Simulation summary

r2SCAN run on chalcopyrite BeCN2 (space group I-42d) finished: total magnetic moment per atom = 0.00 μB/atom
r2SCAN+rVV10 run on Hf2CI2 (space group P-3m1) finished: volume = 22.2 Å³/atom
r2SCAN run on TiHf2Si2 (space group P4/mbm) finished: shear modulus G = 107 GPa, modulus of elasticity = 260 GPa
PBEsol run on SrGeN2 (space group P212121) finished: bulk modulus K = 116 GPa